First-principles data

compound; space group; case; functional; remark; result; measured
MnAlSi; P4/nmm; -; DFT-r2SCAN; -; "electronic density of states near the Fermi level (within about 0.4 eV) 0.365 states/eV per atom; near-EF spin polarization -10.37 %; maximum local spin moment 1.985 Bohr magnetons"; -
TmAuSn; F-43m; -; DFT-PBEsol; -; "electronic density of states near the Fermi level (within about 0.4 eV) 2.614 states/eV per atom; near-EF spin polarization -81.50 %; maximum local spin moment 1.443 Bohr magnetons"; -
Sr2Ru2O7; I41/amd; -; DFT-r2SCAN; -; "electronic density of states near the Fermi level (within about 0.4 eV) 0.374 states/eV per atom; near-EF spin polarization -45.68 %; maximum local spin moment 1.716 Bohr magnetons"; -
trigonal ordered HfS₀.₂₅Se₁.₅Te₀.₂₅; P3m1, trigonal; As substituting for Se (As_Se) (site 6 of 6), 1 of 24 replaced; r2SCAN+D3(BJ)-ATM; -; electronic density of states near the Fermi level (within about 0.4 eV) 0.126 states/eV per atom; -
monoclinic CaCuMg; P2₁/c, monoclinic; -; r2SCAN-L; -; electronic density of states near the Fermi level (within about 0.4 eV) 0.566 states/eV per atom; -
rhombohedral Ba₂GaGePt₆; R3̄m, rhombohedral; Rb substituting for Ba (Rb_Ba), 1 of 6 replaced; BEEF-vdW; -; electronic density of states near the Fermi level (within about 0.4 eV) 0.393 states/eV per atom; -
rhombohedral Au₄Mg₂SrY; R3̄m, rhombohedral; -; DFT-PBEsol; -; electronic density of states near the Fermi level (within about 0.4 eV) 0.504 states/eV per atom; -
tetragonal Al₃NiPtRh; I4/mmm, tetragonal; -; r2SCAN+rVV10; -; electronic density of states near the Fermi level (within about 0.4 eV) 0.362 states/eV per atom; -
PtPd3Ni4Si8; Pm; neutral Pd vacancy (site 1 of 3), 32-atom cell; HISS; -; electronic density of states near the Fermi level (within about 0.4 eV) 0.205 states/eV per atom; -
L10 MnPd; -; -; EV93; -; "electronic density of states near the Fermi level (within about 0.4 eV) 0.412 states/eV per atom; maximum local spin moment 3.934 Bohr magnetons"; MnPd (CuAuI type, P4/mmm): ordered moment 4.4 μB (for Mn, 298 K, neutron diffraction)
tetragonal GaNi₁₄V; P4/mmm, tetragonal; neutral Ni-site vacancy (v_Ni) (site 5 of 5), calculated in a cell of 32 atoms; DFT-r2SCAN; doubtful; "electronic density of states near the Fermi level (within about 0.4 eV) 0.994 states/eV per atom; near-EF spin polarization -62.16 %; total spin magnetic moment of the cell 12.49 Bohr magnetons; maximum local spin moment 0.958 Bohr magnetons"; -
Hf₂Se₁₀Ti₂V; -; As substituting for Se (As_Se) (next to 1 Hf and 2 Ti) in a sheet, As doping level: 10%; DFT-PBEsol; -; "electronic density of states near the Fermi level (within about 0.4 eV) 0.423 states/eV per atom; near-EF spin polarization 17.14 %; total spin magnetic moment of the cell 0.728 Bohr magnetons; maximum local spin moment 0.686 Bohr magnetons"; -
Co11Pd3; P3m1; Zn substituting for Co (site 9 of 11), 9.09% Zn; DFT-HSE06; -; "electronic density of states near the Fermi level (within about 0.4 eV) 0.253 states/eV per atom; near-EF spin polarization -9.15 %; total spin magnetic moment of the cell 21.95 Bohr magnetons; maximum local spin moment 2.344 Bohr magnetons"; -
tetragonal Cu₂Se₄V; P4̄2m, tetragonal; -; r2SCAN+D3(BJ); -; electronic density of states near the Fermi level (within about 0.4 eV) 0.634 states/eV per atom; -
SrCuGe; P63/mmc; -; DFT-PBEsol; -; electronic density of states near the Fermi level (within about 0.4 eV) 0.688 states/eV per atom; -
monoclinic CHf₄N₄Nb; Cm, monoclinic; neutral O interstitial (Oᵢ), calculated in a cell of 30 atoms; MS-PBEl; -; electronic density of states near the Fermi level (within about 0.4 eV) 0.254 states/eV per atom; -
AuCu7; Fm-3m; neutral Au-on-Cu antisite (next to 12 Cu), 32-atom cell; optB86b-vdW; doubtful; electronic density of states near the Fermi level (within about 0.4 eV) 0.302 states/eV per atom; -
RhCoCuAl3; C2; -; vdW-DF-cx; -; electronic density of states near the Fermi level (within about 0.4 eV) 0.463 states/eV per atom; -
NiCo2O4; I41/amd; Au substituting for Ni, 1 in 4; vdW-DF; -; "electronic density of states near the Fermi level (within about 0.4 eV) 0.595 states/eV per atom; near-EF spin polarization -50.06 %; total spin magnetic moment of the cell 6.959 Bohr magnetons; maximum local spin moment 1.361 Bohr magnetons"; -
Nb5Se4; I4/m; Co substituting for Nb (12-fold site), 1 in 15; DFT-r2SCAN; -; "electronic density of states near the Fermi level (within about 0.4 eV) 0.536 states/eV per atom; near-EF spin polarization -3.92 %; total spin magnetic moment of the cell 1.017 Bohr magnetons; maximum local spin moment 1.462 Bohr magnetons"; -
tetragonal Pt₄Rh; I4/m, tetragonal; -; DFT-r2SCAN; doubtful: the average over energy may be far from the value at the Fermi level itself, and can even change the other way; electronic density of states near the Fermi level (within about 0.4 eV) 1.538 states/eV per atom; -
tetragonal Al₇Ba₂Zn; P4̄m2, tetragonal; Sr substituting for Ba (Sr_Ba), 1 of 8 replaced; DFT-HSE06; -; electronic density of states near the Fermi level (within about 0.4 eV) 0.242 states/eV per atom; -
trigonal AlCoCu; P3m1, trigonal; neutral Co antisite on the Al site (Co_Al), calculated in a cell of 27 atoms; DFT-r2SCAN; -; "electronic density of states near the Fermi level (within about 0.4 eV) 0.543 states/eV per atom; near-EF spin polarization -40.94 %; total spin magnetic moment of the cell 14.23 Bohr magnetons; maximum local spin moment 1.622 Bohr magnetons"; -
Ta3Nb4N7; Amm2; O substituting for N (site 1 of 7), 7.14% O; DFT-r2SCAN; -; electronic density of states near the Fermi level (within about 0.4 eV) 0.127 states/eV per atom; -
tetragonal Ag₂AsS₄Zn; I4̄, tetragonal; neutral Ag antisite on the As site (Ag_As), calculated in a cell of 32 atoms; DFT (LDA); -; electronic density of states near the Fermi level (within about 0.4 eV) 0.259 states/eV per atom; -
Mn3FeB4; Pm; Pt substituting for Fe, 1 in 4; DFT-PBEsol; -; "electronic density of states near the Fermi level (within about 0.4 eV) 0.547 states/eV per atom; near-EF spin polarization -14.30 %; total spin magnetic moment of the cell 25.64 Bohr magnetons; maximum local spin moment 1.771 Bohr magnetons"; -
tetragonal AsLaORh; P4/nmm, tetragonal; -; optB88-vdW; -; electronic density of states near the Fermi level (within about 0.4 eV) 0.477 states/eV per atom; -
tetragonal AlCoTi; I4mm, tetragonal; Nb substituting for Ti (Nb_Ti), 1 of 9 replaced; TM; -; electronic density of states near the Fermi level (within about 0.4 eV) 0.927 states/eV per atom; -
orthorhombic AgBa₂In₄Pd₃; C222, orthorhombic; neutral Pd-site vacancy (V_Pd) (4-fold site), calculated in a cell of 30 atoms; DFT-HSE06; -; electronic density of states near the Fermi level (within about 0.4 eV) 0.516 states/eV per atom; -
cubic Al₂OSc₆; Fm3̄m, cubic; -; r2SCAN+rVV10; -; electronic density of states near the Fermi level (within about 0.4 eV) 0.945 states/eV per atom; -
tetragonal Mo₂Si; I4/mcm, tetragonal; Nb substituting for Mo (Nb_Mo), 1 of 16 replaced; DFT-HSE06; -; electronic density of states near the Fermi level (within about 0.4 eV) 0.540 states/eV per atom; -
trigonal CaPt₈Y₃; P3m1, trigonal; -; DFT-HSE06; -; electronic density of states near the Fermi level (within about 0.4 eV) 0.446 states/eV per atom; -